DFT results

Task: estimate the r²SCAN result for the point defect Heᵢ in magnesium monoxide (MgO) (No. 225) (in the lowest form on its migration path) (remark: not checked against measurements).
Answer: one third of the trace of the isotropic elastic dipole tensor, Tr(P)/3, in the 0 charge state (positive if the defect expands the lattice) 6.9 eV

Task: estimate the r2SCAN+rVV10 result for the reaction Si* + 2 AlCl3(g) → [2 Al in Si's place, with 2 Cl adsorbed]* + SiCl4(g) at a top Si atom (originally bonded to 4 O) on a-SiO₂ with free OH at 1.4 per nm² (1.45 nm² cell) (remark: not checked against measurements; a state may be metastable; another Si also takes a fifth neighbour, which the equation doesn't show; one patch of a glass that a learned potential made; the site is in a strained three-membered ring; the surface is metastable, as it has a lower form).
Answer: reaction energy ΔE of the surface conversion -2.56 eV

Task: estimate the r2SCAN+rVV10 result for one Cl2 molecule in OH-containing amorphous SiO₂ (OH/Si molar ratio 1/6, cell composition Si₃₆O₇₅H₆) (at one cell's bottleneck, centred 2.2 Å from the nearest atom of the undisturbed glass, closest contact Cl to H 2.75 Å, at the transition state) (remark: the glass is a bond-switching model).
Answer: q_Bader(molecule) 0.01 e, internuclear distance of the molecule's bond 1.976 angstrom, max. glass-atom displacement 0.99 angstrom and host strain energy 0.59 eV

Q: What does r2SCAN+rVV10 give for one CO molecule in a-GeS₂ (at one cell's bottleneck, centred 2.21 Å from the nearest atom of the undisturbed glass, closest contact C to S 2.79 Å, at the transition state) (remark: a learned potential made the glass)?
A: The q_Bader(molecule) is -0.06 e, the internuclear distance of the molecule's bond is 1.140 angstrom, the max. glass-atom displacement is 1.08 angstrom and the host strain energy is 0.42 eV.

Q: What does r²SCAN give for Li migration by the vacancy mechanism in TiB2 (P6/mmm) (on Ti's site, paired with a vacancy of Ti)?
A: The Bader charge of Li in the lowest-energy configuration is 0.87 e, the local magnetic moment on Li in the most stable configuration is 0 μ_B, the relaxation volume in the lowest-energy state is -1.7 Å3, the minimum Li-B distance in the ground state is 2.36 angstrom and the minimum Li-Ti distance in the ground state is 3.01 angstrom.

Q: What does HSE06 on r2SCAN geometries (VASP) give for Hf on Si's site at the I3 (T2) stacking fault on (0001) in Si (P63/mmc) (charge 0, relative to its site in the bulk) (remark: not checked against measurements; a lower structure may be missing)?
A: The E_seg (hexagonal stacking, 1.2 Å from the fault midplane) is 0.236 eV and the site energy at 2.0 Å from the fault center (cubic stacking) is -0.025 eV.

Task: estimate the optB88-vdW//rev-vdW-DF2 result for the reaction Si₃H₈* → SiH₃SiH₂SiH₂* + H* on Si-terminated IrSi(011) (axes b < a < c) precovered with 5.1 F per nm² (1.57 nm² cell) (remark: the same calculation in rev-vdW-DF2 missed its lab check on clean surfaces' barriers; an adsorbed state may be short-lived; it may split as it lands).
Answer: transition-state energy relative to the adsorbed reactant 0.22 eV

Q: What does r2SCAN+rVV10 on rescaled rev-vdW-DF2 geometries give for Si/Ti-terminated TiSi(210) with one Ti atom 5.1 Å below the surface replaced by H (axes b < c < a, H sits at the side of the vacancy, whose formation is included) (remark: the same calculation in rev-vdW-DF2 missed its lab check on pure metals)?
A: The substitutional formation energy of H on the Ti site relative to ½ H₂(g) and bulk Ti is 3.45 eV.

Task: estimate the r²SCAN result for diffusion of the pair of substitutional Si and a vacancy on Ni sites along the Σ7 (321)[-111] symmetric tilt grain boundary in CsCl-type NiAl (remark: not checked against measurements; the defect's lowest form includes an antisite, and might come apart).
Answer: segregation energy referenced to the identical defect in bulk NiAl (negative values favor segregation) -1.19 eV

Q: What does scalar-relativistic LDA give for the Hf–Hg pair (neutral atoms, isolated) (lowest electronic state found, relative to the separate atoms) (remark: not checked against measurements; lacks spin-orbit coupling, which matters here)?
A: The interaction energy at a separation of 1.8 Å is 9.781 eV, the interaction energy at a separation of 2 Å is 3.633 eV, the interaction energy at a separation of 2.2 Å is 0.864 eV, the interaction energy at a separation of 2.4 Å is -0.304 eV, the interaction energy at a separation of 2.6 Å is -0.714 eV and the interaction energy at a separation of 2.8 Å is -0.777 eV.

Q: What does harmonic transition-state theory on rev-vdW-DF2 give for the reaction Si2Cl6* → SiCl2SiCl3* + Cl* on Si-terminated PtSi(011) (axes b < a < c) precovered with 5.7 Cl per nm² (1.58 nm² cell) (remark: this method missed its lab check on clean surfaces' barriers; the surface itself rearranges; DFT didn't follow the whole path; may be too fast, as any rise to the separated fragments isn't counted)?
A: The log10 k_fwd (s⁻¹) at 200 °C is -11.5, the log10 k_fwd (s⁻¹) at 300 °C is -7.5, the log10 k_fwd (s⁻¹) at 400 °C is -4.6 and the decadic logarithm of the reactive sticking coefficient at 300 °C in the absence of blocking by the layer is -21.9.

Task: estimate the HSE06 on r2SCAN geometries result for a Ga atom (bonded to 4 O; 2.40 Å from the defect) at interstitial H (charge -1; as a hydroxyl; nearest metals Ga at 2.4 Å, In at 2.5 Å, In at 2.6 Å, Ga at 2.6 Å and Ga at 2.8 Å) in amorphous In-Ga oxide (In:Ga = 1:1) (remark: such values missed their lab check; a learned potential made the glass; it may ionize in a larger cell; metals trap two of the electrons, and in HSE06 such forms are almost never as stable as charge +1; includes a lasting rearrangement of the glass).
Answer: gallium-71 quadrupolar coupling C_Q -9.4 MHz

Q: What does PBE0-D3(BJ)//ωB97X-D3(BJ) give for the gas-phase reaction of Nb(N(CH₃)₂)5 with Si₂H₆ to form Nb(N(CH₃)₂)4(SiH₃) and SiH₃N(CH₃)₂ (remark: not checked against measurements)?
A: The reaction enthalpy ΔHr (298 K) is 2.7 kJ mol⁻¹.

Task: estimate the HSE06 ΔSCF on r2SCAN geometries result for a Zn atom (neighbours O at 1.95, 1.96, 2.01 and 2.07 Å; nearest metal Zn at 2.89 Å) in amorphous In-Zn oxide (In:Zn = 2:1) (defect-free, quenched sample 4) (remark: not checked against measurements; a learned potential made the glass).
Answer: XPS chemical shift ΔEb of the Zn 2p level relative to its mean in the defect-free film -0.09 eV

Task: estimate the r2SCAN + a Boltzmann size-effect model result for LuCu₂ (No. 74) ((001) top surface, current along [100], single crystal with fully diffuse surfaces) (remark: not checked against measurements; its bulk resistivity comes from a calculation that missed its lab check).
Answer: ρ(295 K) of a square wire, w = h = 5 nm 22.8 μΩ-cm, ρ(295 K) of a square wire, w = h = 10 nm 17.7 μΩ-cm and ρ(295 K) of a square wire, w = h = 20 nm 15.2 μΩ-cm

Q: What does harmonic transition-state theory on rev-vdW-DF2 give for the reaction Al(CH3CH(CH2)CH3)3* → Al(CH3CH(CH2)CH3)2* + CH3CH(CH2)CH3* on Al/Cu-terminated θ-CuAl2(101) (remark: this method missed its lab check on barriers)?
A: The log10 k_fwd (s⁻¹) at 200 °C is 11.0, the log10 k_fwd (s⁻¹) at 300 °C is 11.2, the log10 k_fwd (s⁻¹) at 400 °C is 11.3, the log₁₀(k_−1/s⁻¹), reverse step, per site with θ = 1 for each reacting adsorbate, T = 300 °C is 5.7 and the base-10 logarithm of the reactive sticking coefficient at 300 °C is 0.0.